Task: estimate the r2SCAN+rVV10//rev-vdW-DF2 result for CH2C(a) → CHC(a) + H(a) on the Rh(211) facet (remark: the same calculation in rev-vdW-DF2 missed its lab check; the slab's lower magnetic state isn't used).
Answer: activation barrier from the adsorbed reactant 0.26 eV

Task: estimate the harmonic transition-state theory on rev-vdW-DF2 result for loss of a C atom from COH* to the Co(0001) surface, leaving OH* + C* (remark: this method missed its lab check on barriers).
Answer: log10 of the forward rate constant in s⁻¹ (200 °C) -3.4, log10 of the forward rate constant in s⁻¹ (300 °C) -0.7, log10 of the forward rate constant in s⁻¹ (400 °C) 1.3 and log10 of the backward rate constant in s⁻¹ (300 °C, per site at unit coverages) -0.1

Task: estimate the HSEsol result for Pt substituting for Si (Pt_{Si}) in α-quartz SiO2 [P3221] (most stable geometry for each charge state) (remark: the spin is unsure; the supercell may bias an open shell's anisotropy; not checked against measurements).
Answer: slope of the formation energy with tensile biaxial strain in the (001) plane (charge +1, Fermi level at the valence band top) 71 meV/%, slope of the formation energy with tensile strain under uniaxial stress along [100] (charge +1, Fermi level at the valence band top, minimum over orientations) -9 meV/% and slope of the formation energy with tensile strain under uniaxial stress along [100] (charge +1, Fermi level at the valence band top, maximum over orientations) 54 meV/%

Task: estimate the transition-state theory on rev-vdW-DF2//r2SCAN+rVV10 result for the reaction [C6H17N2Si]* + CoCp(CO)2 → [C6H17N2Si]Co(C5H5)(CO)* + CO (CoCp(CO)2 = dicarbonyl(cyclopentadienyl)cobalt) at a full inhibitor layer of bis(dimethylamino)dimethylsilane (bound by SiMe2(NMe2)2 → SiC6H17N2* + ½ H2; 1.9 per nm²) on bare Ru(0001) (1.57 nm² cell, gas at 10 Pa) (remark: not checked against measurements; its electronic state is in doubt; with estimated vibrations).
Answer: log10 of the rate constant of the reaction from the adsorbed state in s⁻¹ (250 °C) -6.6

Q: What does r2SCAN+rVV10 give for antipolar orthorhombic Pbca Hf0.5Zr0.5O2 with a boron cation fraction of 6.25% and a compensating oxygen-vacancy concentration of 1.56% of O sites (zero external stress, random alloy modelled by one Hf15Zr15B2O63 SQS) (remark: not checked against measurements)?
A: The shortest edge of the pseudocubic cell is 5.045 Å, the middle edge of the pseudocubic cell is 5.047 Å and the longest edge of the pseudocubic cell is 5.223 Å.

Task: estimate the rev-vdW-DF2 result for the SiH2Br2 adsorbate on Mo(110) (remark: this method missed its lab check on binding energies; some starts fell apart, so it may be short-lived).
Answer: harmonic free energy of adsorption at 10 Pa (200 °C) -1.48 eV, harmonic free energy of adsorption at 10 Pa (300 °C) -1.22 eV and harmonic free energy of adsorption at 10 Pa (400 °C) -0.96 eV

Task: estimate the ωB97M-V//PBE0-D3(BJ) result for gaseous [WBr5]2 (remark: a ground state's spin is unsure).
Answer: energy of the broken-symmetry singlet relative to the triplet 0.9 kJ/mol

Q: What does PBEsol give for the band of the twist of GeH2 bonded to two Si (mixed with the wag of GeH2 bonded to two Si; one mode per cell) at the reacting site before the step Cl* + H* → HCl(g) (with one atom from each of two neighbouring top atoms that aren't dimerised (SiH-Cl and GeH-H); each site atom also has an outer H) on otherwise H-covered Si(001)-2×1 (2.4 nm² cell) (remark: not checked against measurements)?
A: The infrared intensity (per cell, field normal to the surface) is 0.0 km/mol.

Task: estimate the binary-encounter-Bethe (BEB) theory on Hartree-Fock orbitals with an ωB97M-V threshold result for gaseous SiBrI2 (name: bromodiiodosilyl radical) (remark: not checked against measurements).
Answer: total electron-impact ionization cross section at 10 eV 0.295 Å², total electron-impact ionization cross section at 12 eV 1.49 Å², total electron-impact ionization cross section at 15 eV 4.61 Å², total electron-impact ionization cross section at 20 eV 9.13 Å², total electron-impact ionization cross section at 30 eV 14.1 Å² and total electron-impact ionization cross section at 50 eV 17.0 Å²

Q: What does LDA give for rutile TiO2 with 1 Mg for Ti and 2 Sb for Ti in 8 formula units (lowest arrangement found, stress-free, space group Imm2, the ideal rutile cell's axes a ≤ b, single domain at 0 K and fixed strain) (remark: the same calculation in r2SCAN+rVV10 missed its lab check; the cell is polar, so this may be a frozen ferroelectric's response; undoped rutile TiO2 comes out much too soft)?
A: The permittivity between fields of ±1 MV/cm (along b) is 83.0, the polarization induced by 1 MV/cm (along b) is 7.26 μC/cm² and the energy density stored at 1 MV/cm (along b) is 3.31 J/cm³.

Task: estimate the HSE06 result for missing O atom near the interface of amorphous HfO2 with amorphous In3GaZn2O8 (interface 2, depth 4.3 Å into a-HfO2, 3 hafnium neighbors) (remark: one site in one model).
Answer: net spin moment (charge state +2) 0.00 μB and shortest distance across the vacancy, Hf-Hf (charge state +2) 3.77 Å

Task: estimate the RPBE ΔSCF on r2SCAN+rVV10 geometries result for an Al atom (in C2H5Al; bonded to C, and to 3 Si and 3 Co of the surface) of reacted AlEt3 (split into C2H5Al (on Co and Si) and 2 × C2H5 (on Si)) on bare CoSi2(111), ending in a Si-Co-Si trilayer (coverage 0.91 per nm²) (remark: not checked against measurements; other products may be lower).
Answer: core-level Al 2p3/2 binding-energy shift (relative to Al bonded to 3 C in gaseous AlEt3, after adding the adsorbate-free surface's work function) -1.22 eV

Task: estimate the HSE06 on r2SCAN+rVV10 geometries result for wurtzite GaN with As on 8.33% of the anion sites (stress-free, Ga48N44As4 cell, uniform polarization reversal through the layered hexagonal structure) (remark: not checked against measurements).
Answer: switching barrier 532.2 meV per formula unit

Q: What does r2SCAN give for the Σ5 (430)/(100)[001] asymmetric tilt grain boundary in diamond-cubic C (remark: from thin grains and few k-points, so it can be tenths of an eV off)?
A: The highest occupied level relative to the bulk valence band maximum is -0.26 eV and the lowest empty level relative to the bulk conduction band minimum is -0.46 eV.

Q: What does r2SCAN give for the H–Si complex (H_{i}–Si_{Ga}) in zinc-blende GaAs [F-43m] (charge 0, atom: As with 1 Si at 2.39 Å and 3 Ga at 2.46 to 2.47 Å, 2.4 Å from the defect)?
A: The Bader charge of As (ground state) is -0.76 e and the change in the Bader charge of As (from the perfect crystal) is -0.09 e.

Q: What does r2SCAN+rVV10 give for a freestanding (100)-oriented Hf0.5Zr0.5O2 thin film 2 cation layers thick, cut from the ferroelectric orthorhombic Pca2_1 phase (polar c axis, layer-by-layer Hf/Zr ordering, 2 adsorbed H2O per face per 26 Å² surface unit cell) (remark: not checked against measurements; sensitive to the arrangement of H; the k-mesh can miss a band edge)?
A: The electron affinity (from the bulk band edge, polarization's positive face) is 1.54 eV and the electron affinity (from the bulk band edge, polarization's negative face) is 1.70 eV.

Task: estimate the CCSD(T)//ωB97X-D3(BJ) result for the gas-phase electron-impact dissociative ionization e + CF3NF2 → NF2CF2⁺ + F + 2e (parent molecule: pentafluoromethylamine).
Answer: thermochemical threshold energy at 0 K 14.17 eV

Q: What does r2SCAN give for marcasite-type CoSb2 (DFT-r2SCAN optimised structure, c_0 < a_0 < b_0)?
A: The mean Fermi velocity is 5.16 ×10⁵ m/s.

Q: What does r2SCAN+rVV10 give for antipolar orthorhombic Pbca Hf0.5Zr0.5O2 with a magnesium cation fraction of 3.12% and a compensating oxygen-vacancy concentration of 1.56% of O sites (0% biaxial strain relative to the polar phase's (001) plane, lowest-energy orientation for this phase, one Zr16Hf15MgO63 SQS cell)?
A: The effective coordination number of O is 3.4 and the mean bond length of O is 2.139 Å.

Task: estimate the r2SCAN-D4//ωB97X-D3(BJ) result for the gas-phase dissociative ionization e⁻ + RuF → Ru⁺ + F + 2 e⁻ (remark: not checked against measurements; an atom's spin-orbit lowering may be too small).
Answer: thermochemical threshold energy at 0 K 11.89 eV

Q: What does r2SCAN+rVV10 give for monolayer SnSe in the SnS structure (at +4% strain along the armchair axis with the other axis held, in a form with no polar shift, on the polar form's lattice) (remark: not checked against measurements)?
A: The energy relative to the polar form is 182.53 meV per 4-atom cell.

Q: What does ωB97M-V//ωB97X-D3(BJ) give for gaseous MnBr(CO) (name: bromo(carbonyl)manganese) (remark: not checked against measurements; spin-contaminated; the ion may have a lower form)?
A: The adiabatic electron affinity is 1.15 eV and the anion vertical detachment energy is 1.49 eV.

Task: estimate the ωB97M-V/SMD//B3LYP-D4 result for the first TS on the Si–O cleavage pathway for water attack on the SiO2 model cluster Si(OH)3-OSiF3 in aqueous solution (3 further explicit waters, in pure water, associative path; at this point: Si-O forms).
Answer: Si-O Wiberg bond order (bond to the leaving group) 0.59, intrinsic atomic orbital charge on the central Si 1.92 e, intrinsic atomic orbital charge on the leaving O -1.02 e and Si-O Wiberg bond order (forming bond) 0.21

Q: What does r2SCAN-D4/SMD//B3LYP-D4 with 12 explicit outer waters give for the aqueous equilibrium [Cu(NH2OH)(H2O)3]⁺ + NH2OH ⇌ [Cu(NH2OH)2]⁺ + 3 H2O (ligand, in any protonation state: hydroxylamine) (remark: the same calculation in ωB97M-V/SMD missed its lab check; the method's mean absolute error on like measurements is 1.9 log units)?
A: The log10 of the binding constant at 25 °C is 4.0.

Task: estimate the r2SCAN+rVV10 result for HfO2 in the polar orthorhombic Pca2_1 phase ((011) epitaxial film, in-plane biaxial strain +3%).
Answer: mean Born effective charge of Hf 5.20 e and mean Born effective charge of O -2.60 e

Q: What does HSE06 on r2SCAN geometries give for heavily silicon-doped GaN (P63mc, 2.78% of the gallium replaced, 1.2×10²¹ dopant atoms/cm³) (neutral dopants in a periodic supercell, undoped r2SCAN lattice parameters, without SOC) (remark: not checked against measurements)?
A: The Fermi level above the conduction band edge is 1.350 eV.

Task: estimate the ωB97X-D3(BJ) result for gaseous Si(NHtBu)2⁺ (doublet, cation of: bis(tert-butylamido)silicon).
Answer: zero-point energy 7.599 eV

Task: estimate the CCSD(T) with measured sublimation enthalpies and rev-vdW-DF2's formation energy of the solid result for the reaction 2 RhCp(CO)2(g) + 11 AlH(CH3)2(g) → Rh2Al9(s) + 2 AlCp(g) + 5/2 C2H2(g) + 4 CO(g) + 2 H2(g) + 17 CH4(g).
Answer: reaction enthalpy at 298 K -10.38 eV

Q: What does r2SCAN + Kubo-Greenwood on PBEsol geometries give for a random distribution of O on the N sublattice of Mo2N [I41/amd] (12.0 defects per 100 lattice sites, i.e. 36% of the N sublattice, static lattice, directionally averaged) (remark: not checked against measurements; may be somewhat high, as the method gives the perfect crystal a resistivity too; the perfect host distorts too; even the perfect host changes shape in PBEsol, so it may not keep this structure; a cell changed shape, which a film might not allow)?
A: The residual resistivity is 39.4 μΩ cm and the residual resistivity per defect concentration is 3.3 μΩ cm per % of sites.

Task: estimate the scalar-relativistic r2SCAN result for an isolated pair of neutral Se and Sr atoms (lowest electronic state found, the interaction energy over the bare nuclei's repulsion) (remark: not checked against measurements).
Answer: screening function (0.7 Å apart) 0.0241, screening function (0.8 Å apart) 0.0168, screening function (0.9 Å apart) 0.0122, screening function (1 Å apart) 0.00906, screening function (1.1 Å apart) 0.00670 and screening function (1.2 Å apart) 0.00491

Q: What does PBEsol+SOC + Landauer transport give for C at the Σ7 (321)[-111] symmetric tilt grain boundary in fcc Ir (interstitial, 3.62 solute atoms per nm²) (remark: the same calculation in r2SCAN missed its lab check on pure metals' clean boundaries; the functionals differ widely on the added resistance; may not be converged)?
A: The specific resistance added to the clean boundary's is -0.042 fΩ m², the specific resistance is 0.701 fΩ m², the mean electron reflection probability is 57.3 % and the Landauer conductance per area is 0.8163 ×10¹⁵ S/m².

Task: estimate the r2SCAN result for interstitial oxygen in amorphous indium zinc oxide (In:Zn = 1:2) (net charge -1, O-Zn bond distances: 1.97/2.05/2.09 Å) (remark: a learned potential made the glass).
Answer: Bader charge of that O -0.94 e